Calculated properties

gaseous Al(acac)3 (acac: acetylacetonato) was studied in PBE0-D3(BJ), where its Al-O bond distance, center to ligand equals 1.882 angstrom, its IAO atomic charge at the Al center equals 1.31 e and its atoms-in-molecules (AIM) charge of the central Al atom equals 2.60 e.